Simulation summary

[r2SCAN] TaW₃ in Pm-3n, no. 223, under biaxial strain of +2% in the (110) plane, other dimensions fixed: density of states N(E) averaged over approximately EF ± 0.2 eV = 0.703 states/eV per atom
[optB88-vdW] Sr2MnFeO6 in Fm-3m (remark: doubtful): density of states N(E) averaged over approximately EF ± 0.2 eV = 0.283 states/eV per atom, spin polarisation near the Fermi level = 22.80 %